We ran PET-OMAD-S (machine-learned potential) on K₂CdSbH in No. 11 and found that its volume is 28.2 Å³ per atom.

We ran MVS on Zr5O8 in R-3m and found that its density of states within about 0.4 eV of the Fermi level is 0.216 states/eV per atom.